Simulation summary

1. gaseous BF3, name: boron trifluoride: ωB97M-V//ωB97X-D3(BJ) cation energy change on optimisation from the neutral molecule's geometry -0.26 eV